Calculated properties

Compound; Space group; Case; Theory; Result
Au2CdGeS4; I-42m, no. 121; -; AM05; cell volume per atom 22.3 Å³ per atom
InGaAl3P5; R3m, no. 160; (0001) plane strained biaxially by +2.4%; PBEsol; conduction-band effective mass 0.16 m₀
rock-salt VN; Fm-3m; at 8 GPa; r²SCAN; "DOS near EF (about ±0.2 eV) 0.780 states/eV per atom; average Fermi velocity 4.594 10⁵ m/s"
In2Al2P3Sb; R3m, no. 160; -; MACE-MPA-0 (machine-learned potential); "GH 26.43 GPa; VRH Young's modulus 70.45 GPa; C11 110.4 GPa; C12 52.09 GPa; C13 46.74 GPa; C33 119.3 GPa"
Ta2TiSiC4; P3m1, no. 156; -; r²SCAN; bulk modulus B 202 GPa
RuCu5Al4; P3m1, no. 156; -; SevenNet-l3i5 (machine-learned potential); "GH 39.63 GPa; VRH Young's modulus 108.0 GPa; C11 206.2 GPa; C12 133.8 GPa; C13 86.09 GPa; C33 170.2 GPa"
Pt6Ag2Zn; Fmmm, no. 69; (001) plane strained biaxially by +3.6%; M11-L; calculated E_gap 0.00 eV
Zr8FeCoZn2; I4/mmm; -; LDA; "DOS near EF (about ±0.4 eV) 0.918 states/eV per atom; spin polarisation near the Fermi level -5.73 %; largest on-site spin moment 0.637 μ_B"
hexagonal Pd2Si; -; (11-20) plane strained biaxially by -1%; TM; DOS near EF (about ±0.2 eV) 0.208 states/eV per atom
PbZnSe2; C2/m; -; HSE06; calculated minimum vertical band gap 1.383 eV
MgV2O5; Cmcm, no. 63; under +3.38% shear between [001] and [100]; HLE17; largest on-site spin moment 1.132 μ_B
H3CdSCl3; Pm, no. 6; -; rev-vdW-DF2; formation energy -0.65 eV/atom
NiCo4Ge2; R-3m, no. 166; -; PBEsol; net spin moment 0.28 μ_B/atom
C8H26Al2N4; P-1; at 1.5 GPa; r2SCAN+D3(BJ); "d_max from Al to its first coordination shell 1.582 Å; volume change -9.171 %"
Rb2FeF5; P4/mmm, no. 123; +3% strain along the [001] axis, no transverse cell relaxation; PBEsol; "strain energy 4.493 meV atom⁻¹; tension-positive uniaxial stress 2.526 GPa"
SbOBr; P4/nmm, no. 129; -; HSE12; calculated E_gap 2.65 eV
YMn3Ga9; C2/m, no. 12; with the lattice vectors of YMn3Al9; HISS; calculated E_gap 0.00 eV
Sc4NiPd2Zn; R-3m; -; LDA; DOS near EF (about ±0.2 eV) 0.776 states/eV per atom
WAl4; I4/m, no. 87; -; r²SCAN; DOS near EF (about ±0.2 eV) 0.468 states/eV per atom
HfZrAsP; P-6m2; -; r²SCAN; "DOS near EF (about ±0.2 eV) 0.256 states/eV per atom; GH 84.59 GPa; VRH Young's modulus 211.0 GPa; C11 214.9 GPa; C12 90.88 GPa; C13 99.05 GPa"
FeI3; P-31m, no. 162; -; BEEF-vdW; cell volume per atom 39.7 Å³ per atom
SrCaTi4O8; Amm2, no. 38; -; r²SCAN; "mass per unit volume 4.816 g/cm^3; mean nearest-neighbour (NN) spacing 2.057 Å; unit-cell edge length a 10.12 Å; cell parameter along the b axis 3.128 Å; c 9.743 Å; mean distance d_avg of the 6 nearest atoms from the Sr site 2.474 Å"
Ti4CdC3; P63/mmc; -; PBEsol; cell volume per atom 12.3 Å³ per atom
VSn3Se5Te3; P3m1, no. 156; -; r2SCAN+rVV10; "DOS near EF (about ±0.4 eV) 0.364 states/eV per atom; spin polarisation near the Fermi level 39.71 %; largest on-site spin moment 1.686 μ_B"